We ran DFT-PBEsol on Mo₄IrRh₃ (I4/mmm) and found that its compression modulus is 309 GPa. When AgBiF4 (I41/amd) is calculated with MGGAC (remark: doubtful), the harmonic average of the effective mass of holes over crystal directions is 7.649 m_0.